{"compound": "Ti(C6H6)(NH2)* → Ti(C6H6)* + NH2* on N/Ti-terminated TiN(100)", "method": "RPBE//rev-vdW-DF2", "activation energy (Ea) relative to the adsorbed reactant state [eV]": 1.38}
{"compound": "the reaction Co(tmeda)* → Co* + tmeda* on Si-terminated CoSi2(111)", "system": "tmeda: tetramethylethylenediamine", "method": "optB88-vdW//rev-vdW-DF2", "remark": "the same calculation in rev-vdW-DF2 missed its lab check", "activation energy (Ea) relative to the adsorbed reactant state [eV]": 0.60}
{"compound": "surface reaction CH3N_ads → CH3_ads + N_ads on RhAl(110), Al/Rh termination", "method": "optB88-vdW//rev-vdW-DF2", "remark": "the same calculation in rev-vdW-DF2 missed its lab check", "activation energy (Ea) relative to the adsorbed reactant state [eV]": 1.97}
{"compound": "the reaction SiClOC(CH3)(CHC(CH3)(O))* → SiOC(CH3)(CHC(CH3)(O))* + Cl* on Co/Si-terminated CoSi(100)", "method": "optB88-vdW//rev-vdW-DF2", "remark": "the same calculation in rev-vdW-DF2 missed its lab check; a lower path, on which other bonds change too, may exist", "activation energy (Ea) relative to the adsorbed reactant state [eV]": 0.61}
{"compound": "SiO* dissociation to O* and Si* on the Mo(111) surface", "method": "r²SCAN+rVV10//rev-vdW-DF2", "remark": "the same calculation in rev-vdW-DF2 missed its lab check", "activation energy (Ea) relative to the adsorbed reactant state [eV]": 0.51, "transition-state energy relative to the gas-phase reactant [eV]": -4.20}
{"compound": "decomposition CHOH* → COH* + H* over Si-terminated IrSi(011), indexed with b < a < c", "method": "r²SCAN+rVV10//rev-vdW-DF2", "remark": "the same calculation in rev-vdW-DF2 missed its lab check", "activation energy (Ea) relative to the adsorbed reactant state [eV]": 1.22}
{"compound": "the reaction Al(Me-amd)Cl* → Al(Me-amd)* + Cl* on Al/Co-terminated CoAl(110)", "system": "Me-amd: N,N'-dimethylacetamidinate", "method": "optB88-vdW//rev-vdW-DF2", "remark": "the same calculation in rev-vdW-DF2 missed its lab check", "activation energy (Ea) relative to the adsorbed reactant state [eV]": 0.20}
{"compound": "H elimination from cyclo[CH2CH2CH2CHCHCH]* on Cu(111) to give chd* + H*", "system": "chd: 1,3-cyclohexadiene", "method": "RPBE//rev-vdW-DF2", "activation energy (Ea) relative to the adsorbed reactant state [eV]": 0.95}
{"compound": "cyclo[CH2CH2CH2CHCH]* → cyclo[CH2CH2CHCHCH]* + H* on Ni-terminated δ-Ni2Si(100) (axes b < a < c)", "method": "r²SCAN+rVV10//rev-vdW-DF2", "remark": "the same calculation in rev-vdW-DF2 missed its lab check", "activation energy (Ea) relative to the adsorbed reactant state [eV]": 0.84, "transition-state energy relative to the gas-phase reactant [eV]": -0.94}
{"compound": "dissociation of adsorbed NH3 into adsorbed NH2 and an adsorbed H atom on Al-terminated γ-TiAl(110)", "method": "optB88-vdW//rev-vdW-DF2", "remark": "the same calculation in rev-vdW-DF2 missed its lab check", "activation energy (Ea) relative to the adsorbed reactant state [eV]": 0.91, "transition-state energy relative to the gas-phase reactant [eV]": 0.03}
{"compound": "surface reaction SiCl3F_ads → SiCl2F_ads + Cl_ads on NiSi(111), Ni/Si termination", "method": "rev-vdW-DF2", "remark": "this method missed its lab check", "activation energy (Ea) relative to the adsorbed reactant state [eV]": 0.56, "transition-state energy relative to the gas-phase reactant [eV]": 0.17}
{"compound": "reaction Al(hfac)* → Al* + hfac* on Rh(211)", "system": "hfac: hexafluoroacetylacetonate", "method": "rev-vdW-DF2", "remark": "this method missed its lab check; a much lower path may exist", "activation energy (Ea) relative to the adsorbed reactant state [eV]": 1.70}
{"compound": "dissociation of adsorbed N2H4 into adsorbed NH2NH and H on Ni(111)", "method": "optB88-vdW//rev-vdW-DF2", "remark": "the same calculation in rev-vdW-DF2 missed its lab check", "activation energy (Ea) relative to the adsorbed reactant state [eV]": 0.96, "transition-state energy relative to the gas-phase reactant [eV]": -0.32}
{"compound": "decomposition of Al(CH3)* to Al* + CH3* over Ru(10-15)", "method": "r²SCAN+rVV10//rev-vdW-DF2", "remark": "the same calculation in rev-vdW-DF2 missed its lab check", "activation energy (Ea) relative to the adsorbed reactant state [eV]": 0.11}
{"compound": "dissociation step AlH2(N(CH3)3)(ad) → AlH2(ad) + N(CH3)3(ad) on the Al-terminated Al3Ta(110) slab", "method": "rev-vdW-DF2", "remark": "this method missed its lab check", "activation energy (Ea) relative to the adsorbed reactant state [eV]": 0.66}
{"compound": "Ru(CH3)F4* → RuF4* + CH3* on Al-terminated RuAl(100)", "method": "optB88-vdW//rev-vdW-DF2", "remark": "the same calculation in rev-vdW-DF2 missed its lab check; further bonds break past the saddle", "activation energy (Ea) relative to the adsorbed reactant state [eV]": 2.43}
{"compound": "the reaction CHC* → CH* + C* on N-terminated ε-TaN(10-11)", "method": "RPBE//rev-vdW-DF2", "activation energy (Ea) relative to the adsorbed reactant state [eV]": 2.35}
{"compound": "surface decomposition of SiH3Br* to SiH3* + Br* on the Si termination of Mo5Si3(110)", "method": "optB88-vdW//rev-vdW-DF2", "remark": "the same calculation in rev-vdW-DF2 missed its lab check; the barrier may be too low, as DFT didn't follow the whole path; it probably has a faster way to split", "activation energy (Ea) relative to the adsorbed reactant state [eV]": 0.49, "transition-state energy relative to the gas-phase reactant [eV]": -0.74}
{"compound": "splitting of chemisorbed AlHCl into adsorbed AlCl and a hydrogen adatom on Al-terminated θ-CuAl2(001)", "method": "optB88-vdW//rev-vdW-DF2", "remark": "the same calculation in rev-vdW-DF2 missed its lab check", "activation energy (Ea) relative to the adsorbed reactant state [eV]": 0.61}
{"compound": "Cl ligand loss on Al/Ir-terminated IrAl(110) (Al(CH3CH(CH2)CH3)Cl2* → Al(CH3CH(CH2)CH3)Cl* + Cl*)", "method": "RPBE//rev-vdW-DF2", "remark": "the saddle has no imaginary mode on a rigid slab", "activation energy (Ea) relative to the adsorbed reactant state [eV]": 0.26, "transition-state energy relative to the gas-phase reactant [eV]": -0.51}
{"compound": "the reaction CO2* → CO* + O* on Ir(111) precovered with 9.7 O per nm²", "system": "1.03 nm² cell", "method": "RPBE//rev-vdW-DF2", "remark": "the layer rearranges into a higher form than its reference, and a lower one may exist; the search may have missed a lower arrangement of the layer; the reactant is unbound in this method, so this means little", "activation energy (Ea) relative to the adsorbed reactant state [eV]": 2.45}
{"compound": "surface reaction B2* → 2 B* over the Si-terminated (111) plane of NiSi2", "method": "optB88-vdW//rev-vdW-DF2", "remark": "the same calculation in rev-vdW-DF2 missed its lab check", "activation energy (Ea) relative to the adsorbed reactant state [eV]": 1.68}
{"compound": "the reaction SiBr3CH3* → SiBr2CH3* + Br* on W(110)", "method": "rev-vdW-DF2", "remark": "this method missed its lab check", "activation energy (Ea) relative to the adsorbed reactant state [eV]": 0.06, "transition-state energy relative to the gas-phase reactant [eV]": -0.88}
{"compound": "the reaction TiCpCl* → TiCl* + (Cp)* on Si-terminated TiSi(210) (axes b < c < a)", "method": "r²SCAN+rVV10//rev-vdW-DF2", "remark": "the same calculation in rev-vdW-DF2 missed its lab check; DFT didn't follow the whole path", "activation energy (Ea) relative to the adsorbed reactant state [eV]": 1.77}